Simulation summary

[DFT-PBEsol] YNiGe2 (space group Cmcm, orthorhombic), +1% biaxial strain in the (010) plane: cell volume per atom = 17.4 Å³ per atom
[Stillinger-Weber (force field)] Zn3Cd5Se4Te4 (space group Cm, monoclinic): bulk elastic modulus = 55 GPa